Within hybrid DFT (HSE06), Mn incorporated on the Al sublattice in wurtzite AlN (charge +1, spin 3/2, about Cs symmetry, nucleus: Al with 4 N at 1.87 to 1.93 Å, 3.15 Å from the atom with the most spin, mean of 2 alike) is found to have an aluminum-27 nuclear quadrupole coupling eQV_zz/h of 4.40 MHz, a ηQ of 0.56, an atomic spin population (Voronoi partitioning) of 0.009 electrons, a s-orbital spin population in the atom's PAW sphere of 0.003 electrons and a PAW-sphere p spin population of the atom of 0.004 electrons.

the third transition state in the aqueous oxidation of the Si-Si bond of SiF3-SiF3 (a cluster model of silicon) by peracetic acid (3 further explicit waters, etchant at 1 mol/L, multistep oxidation; at this point: H transfer) was studied in B3LYP-D4/C-PCM, where its distance between the central Si and the leaving Si equals 2.352 Å and its absolute value of the imaginary frequency equals 123 cm-1.

A freestanding 1.05 nm (001) film of orthorhombic Ni2Si in Pnma, No. 62 (18 atomic layers, both faces Ni-terminated and cut 0.64 Å above the next Si layer, 300 K, current along [010]) was studied in RPBE on rescaled r2SCAN geometries (remark: not checked against measurements), where its conductance per unit width in the ballistic limit (Fermi energy shifted by -0.2 eV) equals 6.35 G₀/nm, its conductance per unit width in the ballistic limit (Fermi energy shifted by -0.1 eV) equals 7.75 G₀/nm, its conductance per unit width in the ballistic limit (Fermi energy shifted by +0.1 eV) equals 8.44 G₀/nm and its conductance per unit width in the ballistic limit (Fermi energy shifted by +0.2 eV) equals 10.1 G₀/nm.

one additional C atom incorporated in an amorphous Ta75Si25 matrix (in one cell, at the highest saddle of the easiest endless path, with nearby atoms Ta 2.02, Ta 2.05, Ta 2.11, Ta 2.30, Ta 2.33 Å away, without zero-point energy) was studied in DFT (r2SCAN) (remark: not checked against measurements; the glass itself settled at a site, which makes this unsure; a most stable site has a host atom moved to another place, and a lower one may have been missed; for H in metallic glasses such barriers are mostly above the measured ones; a learned potential made the glass), where its activation energy for diffusion Qd equals 2.54 eV.

The Be–Ca complex (Be_Ga–Ca_Ga) in wurtzite GaN in P63mc, No. 186 (net spin 1 μB at charge +1 and 0 μB at charge 0) was studied in DFT (r2SCAN) (remark: one charge would lose its carrier to a band; this method missed its lab check), where its transition level ε(+/0) measured from the VBM equals -0.07 eV and its transition level ε(+/0) measured down from the CBM equals 2.44 eV.

The band of the wag of SnH2 bonded to Ge (one mode per cell) at the reacting site after the step SnH4(g) → SnH3* + H* (at neighbouring atoms of two dimers in one row (bare Si and bare Ge)) on clean Si(001)-2×1 (2.4 nm² cell) was studied in DFT-PBEsol (remark: not checked against measurements; the product may have lower forms; rough, from few k-points), where its in-plane IR intensity per cell (x + y) equals 2100 km/mol.

single H2O molecule + free-standing monolayer h-BN with a 4-atom pore (an N and its three first neighbours missing) and 6 rim atoms each terminated by one H (at the transition state for passing through) was studied in r2SCAN+rVV10, where its highest harmonic vibrational frequency of the guest (sheet fixed) equals 3780 cm-1, its guest harmonic frequency ω (mode 2 in descending order, sheet held rigid) equals 3561 cm-1, its harmonic frequency of the adsorbate's 3rd highest mode (substrate held fixed) equals 1620 cm-1, its harmonic frequency of the guest's 4th highest mode (frozen sheet) equals 757 cm-1, its harmonic frequency of the guest's 5th highest mode (frozen sheet) equals 501 cm-1 and its harmonic frequency of the guest's 6th highest mode (frozen sheet) equals 386 cm-1.

An O atom (neighbours Ga at 1.86 Å (which has 4 O), Ga at 2.08 Å (4 O), In at 2.13 Å (5 O), In at 2.47 Å (6 O); 2.46 Å from the defect) at an O vacancy (charge 0; the missing O was bonded to 1 In and 2 Ga; nearest metals In at 1.8 Å, Ga at 1.8 Å, Ga at 2.7 Å, Ga at 3.0 Å and In at 3.6 Å) in amorphous indium-gallium oxide (2:1 In:Ga) was studied in LAK on r2SCAN geometries (remark: such values missed their lab check; a learned potential made the glass; the structure isn't a minimum in HSE06; it may ionize in a larger cell), where its ¹⁷O C_Q equals 3.66 MHz and its asymmetry parameter η of the electric field gradient tensor equals 0.40.

Within r2SCAN ΔSCF on HSE06 geometries, a Zn atom (bonded to 3 O at 1.85 to 1.99 Å; 3.9 Å from the defect's centre; 0.4 Å into the amorphous InGaZnO4 from the interface) at N on O's site with added H (charge +6; 3.7 Å into the amorphous InGaZnO4 from the interface) in a stack of bilayer of a-Al2O3 on top of a-InGaZnO4 (remark: atoms' shifts narrowly missed their lab check; one small model of the interface; includes a wider rearrangement of the stack; an unsure alignment; atoms move off their sites) is found to have a ΔEB(Zn 2p) referenced to the average line position inside the a-InGaZnO4 layer without the defect of 1.95 eV.

N2O adsorbed on Ir(111) precovered with 2.5 Me-amd per nm² (1.61 nm² cell, Me-amd: N,N'-dimethylacetamidinate) was studied in r2SCAN+rVV10//rev-vdW-DF2 (remark: the same calculation in rev-vdW-DF2 missed its lab check on clean surfaces), where its chemisorption or physisorption energy (negative if bound) equals -1.25 eV.

The Y–H complex (Y_Hf–H_i) in baddeleyite-type HfO2 (net spin 1 μB at charge -1 and 0 μB at charge -2, in a metastable form at charge -2) was studied in DD-r2SCAN (remark: one charge is never the lowest (negative U); a lower electronic state was found; the pair isn't bound at some charges; such barriers missed their lab check, and real ones can be far lower), where its classical electron capture barrier at charge -1 from the configuration coordinate diagram equals 0.07 eV and its electron capture barrier from Marcus theory (initial charge state -1) equals 0.08 eV.

The Ga–H complex (Ga_Mg–H_i) in cubic MgO in Fm-3m, No. 225 (charge -1, spin 1/2, about C3v symmetry, nucleus: O with 5 Mg at 1.94 to 2.24 Å and 1 H at 2.08 Å, 2.29 Å from the atom with the most spin, mean of 3 alike) was studied in DD-PBE0 on HSE06 geometries (remark: this charge is never the stable one), where its isotropic hyperfine interaction with the oxygen-17 nucleus equals -13.8 MHz, its axial component of the ¹⁷O hyperfine tensor, (A∥ − A_iso)/2 equals -5.36 MHz, its nuclear quadrupole coupling constant of ¹⁷O equals 2.11 MHz and its atomic spin population (Voronoi partitioning) equals 0.030 electrons.